Simulation summary

## Au2CdPbS2Se2 (space group Fmm2, No. 42), on the lattice of Ag2CdPbS2Se2
r2SCAN meta-GGA results
remark: without LO-TO splitting
top zone-centre optical mode: 302 1/cm

## ZrNbAs (space group I4/mmm, No. 139), +1.6% biaxial strain in the (001) plane
HSE06 hybrid DFT results
remark: without LO-TO splitting
top zone-centre optical mode: 275 1/cm

## SrCaZnAs2 (space group Cmc21), -0.8% biaxial strain in the (100) plane
PET-OMAD-S (machine-learned potential) results
remark: without LO-TO splitting
top zone-centre optical mode: 260 1/cm

## HfTa2NbC4 (space group Pmm2)
PET-OMAD-S (machine-learned potential) results
remark: without LO-TO splitting
top zone-centre optical mode: 673 1/cm